DFT results

With r²SCAN, we obtain for rhombohedral Na3Pd4H9 (R-3m, #166) a magnetic moment per atom of 0.0 μ_B/atom.
Calculations on BaBi2Nb2O9 (Cmc21) with r²SCAN yield a magnetic moment per atom of 0.0 μ_B/atom.
Calculations on trigonal Ba6PtTi5O18 (P3m1, #156) with HSEsol yield a magnetic moment per atom of 0.0 μ_B/atom.
With r2SCAN+rVV10, we obtain for tetragonal Li4Ir (P4/mcc, #124) a magnetic moment per atom of 0.0 μ_B/atom.
Calculations on ZrZn16Ge15As8P24 (P1) with r2SCANh yield a magnetic moment per atom of 0.0 μ_B/atom.
With r2SCANh, we obtain for triclinic HgTeO3 (P-1, #2) a magnetic moment per atom of 0.0 μ_B/atom.
Calculations on orthorhombic LuCuO3 (Pnma, #62) with HSE yield a magnetic moment per atom of 0.0 μ_B/atom.
With r2SCAN+rVV10, we obtain for tetragonal CsTl2NbS4 (I-42m, #121) a magnetic moment per atom of 0.0 μ_B/atom.